1. supported Fe_6 cluster on bare GaAs(110), lowest flat-lying form: r²SCAN+rVV10 (remark: the flat form may be barely stable, or a saddle; its magnetic state differs between methods; the flat form isn't level) r_min(Fe-Fe) within the cluster 2.28 Å, min. distance to a surface arsenic atom 2.47 Å, Bader charge transfer from the cluster to the support (positive when the cluster loses electrons) 1.61 e, ms of the cluster (Hirshfeld, net) 19.2 Bohr magnetons, cluster–substrate binding energy excluding the relaxation of the detached cluster (positive = bound) 8.31 eV